First-principles data

| compound | symmetry | method | result |
|---|---|---|---|
| WFeNi2 | I-4m2 | r2SCAN | mean Bader charge (W) 0.62 e; mean Bader charge (Fe) 0.06 e; mean Bader charge (Ni) -0.34 e |
| C₁₂H₁₃NO₆ | P-1 | r2SCAN+rVV10 | mean Bader basin volume (C) 8.3 Å³; mean Bader basin volume (H) 4.8 Å³; mean Bader basin volume (O) 16.9 Å³; mean Bader basin volume (N) 13.8 Å³ |
| Tl₂Hg₂ZrCl₆ | C2/m | r2SCAN+rVV10 | mean Bader charge (Tl) 0.72 e; mean Bader charge (Hg) 0.06 e; mean Bader charge (Zr) 2.44 e; mean Bader charge (Cl) -0.67 e |
| CuMn₂CrO₆ | P1 | r2SCAN+U | field gradient Vzz (Cu) -18.6 ×10²¹ V/m²; field gradient's asymmetry (Cu) 0.22; quadrupole coupling size (Cu) 98.8 MHz; highest NQR line (Cu) 49.8 MHz; field gradient Vzz (Cr) 1.01 ×10²¹ V/m²; field gradient's asymmetry (Cr) 0.95 |
| KTlO₂ | R-3m | HSE06 | theoretical least direct gap 2.20 eV; theoretical band gap with spin-orbit coupling 2.04 eV; theoretical least direct gap with spin-orbit coupling 2.16 eV |
| Hg(AsF₆)Cl | C2 | r2SCAN + SOC | r2SCAN gap with the coupling 2.62 eV |
| Ba₂MnTaO₆ | C2/c | r2SCAN+U | mean Bader charge (Ba) 1.59 e; mean Bader charge (Mn) 1.85 e; mean Bader charge (Ta) 2.94 e; mean Bader charge (O) -1.33 e |
| RbPaVO5 | C2/c | r2SCAN | mean electron mass 3.40 m_e |